Computed values

Within HSE06@PBE, ordered In₀.₂₅Al₀.₇₅P [Pm] (at p = 0.5 GPa) is found to have a computed min. direct gap of 2.472 eV.